First-principles data

clean Ge(111)-2×2 with adatoms, reaction GeH3SiH3(g) → GeH2SiH3* + H* (dissociative adsorption; GeH2SiH3 goes to the Ge rest atom and H to the Ge adatom) at an adatom and the nearest rest atom (bare Ge and bare Ge), 1.66 nm² cell / r2SCAN+rVV10 / formed Ge-Ge bond length in the final state (FS): 2.43 angstrom / H-Ge bond length of the newly formed bond in the product: 1.56 angstrom